DFT results

MACE-MPA-0 (machine-learned potential) predicts that Cu2HgPbSe2Te2 in No. 5 has a bulk modulus of 40 GPa.
DFT (r2SCAN) gives Mg6MnO8 in Fm-3m a volume of 9.7 Å³ per atom.
DFT (r2SCAN) predicts that SrAuO2 in C2/m (-0.5% uniaxial strain along [010]) has an energy relative to the unstrained cell of 0.235 meV/atom and a uniaxial stress, positive in tension of -0.770 GPa.
DFT (PBEsol) gives Zr2MoGe2 in P4/mbm (+3% biaxial strain in the (100) plane, other dimensions held) an energy relative to the unstrained cell of 31.43 meV/atom and a mean in-plane stress, positive in tension of 9.095 GPa.
BEEF-vdW gives CCl3F3Si in No. 12 (under an applied pressure of 1 GPa) a hole mass (harmonic mean over directions) of 2.734 m_e.
PET-MAD-S 1.6 (machine-learned potential) gives Ga5AlN3As3 in Cm an elastic Debye temperature of 424.0 K.
DFT (PBEsol) gives Nb3CrAl2B2 in P3m1 (on the lattice of Nb3CrAl2C2) a computed band gap of 0.00 eV.
OFR2 gives ZrMoSe2Te2 in No. 164 (cell parameters taken from HfZrSe2Te2) a density of states within about 0.4 eV of the Fermi level of 0.700 states/eV per atom.